Calculated properties

Task: estimate the MACE-MPA-0 (machine-learned potential) result for SnSSe (Cc) (-1.6% uniaxial strain along [010]).
Answer: ΔE vs. the undeformed cell 0.269 meV/atom and tension-positive uniaxial stress -0.182 GPa

Q: What does PBEsol give for AgCu (P4/mmm) (+3% uniaxial strain along [001]) (remark: doubtful: the k-mesh, or the interpolation on it, may be too coarse)?
A: The ΔE vs. the undeformed cell is 2.090 meV/atom and the tension-positive uniaxial stress is 2.425 GPa.